DFT results

NaBiHf2O6 [R3], P substituting for O (2-fold site), 1 in 18
functional: HSE
a-axis lattice constant: 5.732 Å
unit-cell edge length c: 14.68 Å
mean distance between the dopant and its 2 nearest neighbours: 2.630 Å
volumetric strain based on volume per atom: 3.834 %

tetragonal Cu4NiPt4 [I4/mmm], (0 0 1) surface plane, film 7.3 angstroms in thickness
functional: GGA-PBEsol
E_surf: 2.12 J m-2